Formula	Space group	Case	Theory	Density of electronic states g(E) within roughly 0.2 eV on either side of the Fermi level [states/eV per atom]
CrRh8(110) surface	I4/mmm	11.3 Å thick layer	vdW-DF-C09	1.250
Nb3Au2(110) surface	I4/mmm	4.8 Å thick layer	r2SCAN	0.761